{"formula": "amorphous In-Ga-Zn oxide (In:Ga:Zn = 3:1:1)", "case": "In atom (bonded to 6 O; 3.82 Å from the defect) at interstitial H (charge +1; as a hydroxyl; nearest metals Ga at 2.4 Å, Zn at 2.7 Å, Zn at 2.8 Å, Zn at 2.9 Å and Ga at 3.0 Å)", "xc": "DFT-r2SCAN", "remark": "not checked against measurements; a learned potential made the glass; without the cell's charged background, about 0.2 eV higher per unit of positive charge; with the core hole its sign may differ", "initial-state chemical shift of the In 1s binding energy from its mean in the defect-free film [eV]": 0.59, "initial-state chemical shift of the In 1s XPS binding energy from the same atom's defect-free value [eV]": 0.00}
{"formula": "In2O3 in the amorphous state", "case": "In atom (bonded to 6 O; to 5 O without the defect; 3.65 Å from the defect) at an O vacancy holding one H (charge -1; as H on metal; the missing O was bonded to 3 In; nearest metals In at 1.8 Å, In at 1.9 Å, In at 2.2 Å, In at 3.5 Å and In at 3.5 Å)", "xc": "DFT-r2SCAN", "remark": "not checked against measurements; a learned potential made the glass; it may ionize in a larger cell; metals trap two of the electrons, and in HSE06 such forms are almost never as stable as charge +1; without the cell's charged background, about 0.2 eV higher per unit of positive charge; with the core hole its sign may differ", "initial-state chemical shift of the In 1s binding energy from its mean in the defect-free film [eV]": -0.01, "initial-state chemical shift of the In 1s XPS binding energy from the same atom's defect-free value [eV]": -0.04}